HISS run on V_O + H near the interface of a-ZrO₂ on a-Al₂O₃, 0.6 Å into the a-ZrO₂ from interface 1 (remark: one site in one model; not checked against measurements) finished: binding energy Eb referenced to an isolated H atom, positive for a bound state, with the defect charge unchanged at 0 = 2.78 eV, hydrogen binding energy (positive when bound, relative to the free atom) for EF at the bottom of the conduction band of amorphous ZrO₂ = 3.21 eV
PW6B95-D3(BJ)//ωB97X-D3(BJ) run on reactant complex of the gas-phase oxidative addition Ir(MeCp) + Cl2 → Ir(MeCp)Cl2, spin multiplicity 3 (remark: not checked against measurements; strong spin-orbit coupling is left out) finished: 298 K enthalpy referenced to the isolated reactants = -13.9 kJ mol⁻¹
PBEsol on HSE06 geometries run on wurtzite gallium nitride, V_N–Cd_Ga complex, q = +1, S = 1/2, approximate Cs symmetry (remark: this charge is never the stable one) finished: spin population summed over all Cd atoms = 0.15 electrons, spin population summed over all Ga atoms = 0.44 electrons, spin population summed over all N atoms = 0.41 electrons
LAK on r2SCAN geometries run on InGaZnO₄ in the amorphous phase, Ga atom (bonded to 6 O; 3.54 Å from the defect) at an O vacancy with one H 2.6 Å away (charge -1; as H on metal; the missing O was bonded to 1 In, 1 Ga and 1 Zn; the metals nearest to the vacant site are In at 1.5 Å, Ga at 1.6 Å, Ga at 2.6 Å, Ga at 3.5 Å and Ga at 3.6 Å) (remark: such values missed their lab check; a learned potential made the glass; the structure isn't a minimum in HSE06; metals trap two of the electrons, and in HSE06 such forms are almost never as stable as charge +1) finished: C_Q(⁷¹Ga) = 6.8 MHz